Crystal & Symmetry & System & Method & Result \\
\hline
Ba3Zn2Sn4 & C2/m & -1% biaxial strain in the (001) plane & hybrid DFT (HSE06) & near-Fermi-level density of states (DOS, window half-width ≈ 0.2 eV) 0.207 states/eV per atom; strain energy 1.963 meV atom⁻¹; avg. in-plane stress (+ = tension) -0.932 GPa \\
HfMo5 & Cmmm & on the lattice of TiMo5 & HISS & near-Fermi-level density of states (DOS, window half-width ≈ 0.2 eV) 0.339 states/eV per atom \\
MoRu3Ni2 & Amm2 & -2% uniaxial strain along [100] & DFT (r2SCAN) & near-Fermi-level density of states (DOS, window half-width ≈ 0.2 eV) 0.983 states/eV per atom; strain energy 6.885 meV atom⁻¹; axial stress under uniaxial loading (tensile positive) -8.388 GPa \\
Cu3Au-type PtNi3 & - & - & MVS & near-Fermi-level density of states (DOS, window half-width ≈ 0.2 eV) 1.430 states/eV per atom; average Fermi velocity 2.834 10⁵ m/s; spin polarization near the Fermi level -79.24 %; largest on-site spin moment 0.838 μ_B \\